Calculated properties

- MeOH adsorbed on α-cristobalite SiO2(101) with 2.4 OSiMe3 and 2.4 OH per nm², molecularly adsorbed at 0.61 per nm²: r²SCAN+rVV10 (remark: one of several forms of this termination) surface deformation energy 0.13 eV, adsorbate distortion energy 0.01 eV, adsorbate-surface interaction energy E_int at the adsorbed geometry -0.91 eV, non-local van der Waals contribution to the adsorption energy -0.22 eV, change in vibrational zero-point energy (ZPE) due to adsorption 0.07 eV, ω_max of the adsorbate (harmonic) 3690 cm⁻¹